Within harmonic transition-state theory on rev-vdW-DF2, *SiCl3N(C(CH3)(NCH3))(CH3) → *Me-amd + *SiCl3 on NiSi(111) (Ni/Si-term.) (Me-amd: N,N'-dimethylacetamidinate) (remark: this method missed its lab check on barriers; only an estimate, as no saddle converged) is found to have a log10 of the reverse rate constant in s⁻¹ at 300 °C, per site at unit coverages of -5.5 and a log₁₀ of the surface reaction probability per collision from the gas phase at 300 °C of -2.4.